With HSE06, we obtain for Ni on Si's site in zinc-blende SiGe (F-43m) (an ordered alloy, in its lowest form at each charge) (remark: the same atoms are lower as another defect; the spin is unsure; not checked against measurements) an E(0/1+) - E_VBM of 0.05 eV, a pressure coefficient of ε(+1/0) − EV of 2 meV/GPa and a shift per unit pressure of the (+1/0) trap depth measured from the conduction band edge, EC − ET of -20 meV/GPa.
Calculations on a Fe interstitial (Fe(i)) in In4AsP3 (P-43m, #215) (chemically ordered alloy) with HSE06 (remark: a lower state may be missing; a further charge may be stable; this method missed its lab check) yield a most positive stable charge of 2 e and a lowest stable defect charge state of 0.00 e.
Calculations on the dissociation of adsorbed CH2C(CH2)NCHCH into adsorbed CH2C(CH2)N and C2H2 on Ni/Si-terminated NiSi(010) (lattice parameters b < a < c) with harmonic transition-state theory on RPBE//rev-vdW-DF2 yield a base-10 logarithm of the forward reaction rate constant in s⁻¹ at 200 °C of 4.1, a base-10 logarithm of the forward reaction rate constant in s⁻¹ at 300 °C of 5.5, a base-10 logarithm of the forward reaction rate constant in s⁻¹ at 400 °C of 6.6 and a log10 of the reverse reaction rate per site in s⁻¹ at unit coverages and 300 °C of 3.0.
Calculations on the gas-phase ligand exchange Ta(CH3)3I2 + Al(CH3)3 → Ta(CH3)4I + Al(CH3)2I with PW6B95-D3(BJ)//ωB97X-D3(BJ) (remark: not checked against measurements) yield a ΔH of reaction at 298 K of 12.6 kJ/mol.
With optB88-vdW//rev-vdW-DF2, we obtain for the reaction 5 Ti(CH3)2Cp2(g) + 9 SiH2Cl2(g) → Ti5Si3(s) + 10 CpH(g) + 6 SiHCl3(g) + 10/3 CH3CH2CH3(g) + 8/3 H2(g) (remark: this method missed its lab check, putting depositions too far uphill) a ΔEel for the reaction of 1.35 eV, a ΔG at 200 °C with each gas at 1 bar of -3.71 eV, a ΔG at 300 °C with each gas at 1 bar of -4.80 eV and a ΔG at 400 °C with each gas at 1 bar of -5.85 eV.
With harmonic transition-state theory on RPBE//rev-vdW-DF2, we obtain for the reaction Ir(EtCp)(cod)* → Ir(cyclo[CH2CH2CHCHCH2CHCHCH])(EtCp)* + H* on Ir(100) (cod: 1,5-cyclooctadiene) (remark: the reactant is unbound in this method, so this means little) a base-10 logarithm of the forward reaction rate constant in s⁻¹ at 200 °C of 6.3, a base-10 logarithm of the forward reaction rate constant in s⁻¹ at 300 °C of 7.4 and a base-10 logarithm of the forward reaction rate constant in s⁻¹ at 400 °C of 8.2.
Calculations on a pair made of a S substitutional and a Se substitutional (SSi–SeSi) in Si (total spin moment of 0 μB in the +2 charge state and 1 μB in the +1 charge state) with DD-r²SCAN yield an E(1+/2+) - E_VBM of 0.71 eV and an E_CBM - E(1+/2+) of 0.44 eV.
Calculations on gaseous AsS2 (name: arsenic disulfide) with binary-encounter-Bethe (BEB) theory on G0W0 levels//ωB97X-D3(BJ) (remark: not checked against measurements) yield an electron impact energy at maximum σ_ion of 57 eV.
With r2SCAN, we obtain for a Ga atom (bonded to 4 O; 3.52 Å from the defect) at an O vacancy holding one H (charge +1; as H on metal; the missing O was bonded to 2 In and 2 Ga; nearest metals Ga at 1.9 Å, Ga at 2.4 Å, In at 2.4 Å, In at 2.8 Å and In at 3.4 Å) in amorphous In-Ga-Zn oxide (In:Ga:Zn = 2:3:1) (remark: such values missed their lab check; a learned potential made the glass) a gallium-71 quadrupolar coupling C_Q of -30.4 MHz and an EFG tensor asymmetry of 0.37.
With r²SCAN-D4/SMD//B3LYP-D4, we obtain for OH⁻-mediated Si–N bond scission in the SiCN model cluster Si(OH)3-N(CH3)SiH3 in water (3 added explicit waters, c(etchant) = 1 mol/L, along the associative path) (remark: this method missed its lab check; ωB97M-V's Si-N barriers are far below those from measured etch rates) an overall free-energy barrier ΔG‡ (25 °C, largest climb from the reactants or any earlier minimum) of 62.6 kJ/mol and a per-bond log10 TST rate (rate in s⁻¹) for 1 M etchant at T = 25 °C of 1.8.
Calculations on a Ga atom (neighbours O at 1.80, 1.84, 1.85 and 1.97 Å; nearest metal In at 3.10 Å) in amorphous oxide of In and Ga in the atomic ratio 2:1 (quenched, defect-free, sample ID 5) with HSE06 ΔSCF on r²SCAN geometries (remark: not checked against measurements; a learned potential made the glass) yield a Ga 2p binding energy relative to the average for gallium in the defect-free film of 0.04 eV.
With PBEsol, we obtain for a single Mo adatom at a B step (with a triangular microfacet) of Ti(0001) (remark: the adatom is metastable, as it's lower once it enters or rearranges the surface; the program warned about an electronic state) a dNN(Ti) at the step foot of 2.34 Å and a magnitude of the Hirshfeld spin moment at the step's foot of 0.00 μ_B.